DFT results

LiSb3O4Cl2 in Amm2, (110) surface, 5.6 Å film | PBEsol+D3 (remark: doubtful: the cell's symmetry or starting geometry may have kept it from a lower structure) | ionization potential 5.1 eV
(100) Cs2MgSnTe4 surface in I-42m, 4.5 Å film | r²SCAN | ionization potential 5.3 eV
(11-20) BaSrO2 surface in P-6m2, 5.5 Å film | HSE | ionization potential 3.0 eV
Cd3S2Se in P63mc, (10-10) surface, 3.6 Å film | r²SCAN | ionization potential 5.8 eV